First-principles data

Calculations on AlSiCN (Pmc2₁) with r²SCAN yield a bulk modulus of 219 GPa.

Calculations on Ba₅PtAuAl₁₈ (P1̄) with r²SCAN yield a shear modulus of 38 GPa and an elastic modulus of 95 GPa.

Calculations on Cs₂AgUBr₆ (I4/m) with r2SCAN+rVV10 yield a calculated energy gap of 1.4 eV.

With r²SCAN, we obtain for Na2IrN (P3112) a bulk modulus of 46 GPa.